formula  system  theory  remark  ΔE_B(O 1s, initial state) with respect to the pristine-film O average [eV]  defect-induced initial-state shift in the O 1s binding energy of the same atom [eV]
am-InGaZnO4  O atom (bonded to 1 In, 2 Ga and 1 Zn; 3.86 Å from the defect) at an O vacancy (charge +2; the missing O was bonded to 1 In, 1 Ga and 1 Zn; nearest metals Ga at 2.1 Å, Zn at 2.1 Å, In at 2.5 Å, Ga at 3.0 Å and Zn at 3.4 Å)  r2SCAN  not checked against measurements; a learned potential made the glass; without the cell's charged background, about 0.2 eV higher per unit of positive charge; with the core hole its sign may differ  0.10  0.20